Calculated properties

1. intermetallic Ca5Mg4Rh4 (space group I4/m, No. 87): r²SCAN elastic stiffness constant C16 5.2 GPa